DFT results

| crystal | functional | first product's Hirshfeld charge on iridium [e] | length of the newly formed O–H bond in the second product [angstrom] | Mayer bond order of the new O-H bond in the second product | Hirshfeld charge at the O center of the second product [e] |
|---|---|---|---|---|---|
| the gas-phase abstraction Ir(EtCp)(CO)2 + O → Ir(cyclo[C(CHCH3)CHCHCHCH])(CO)2 + OH | ωB97X-D3(BJ) | 0.05 | 0.98 | 0.99 | -0.17 |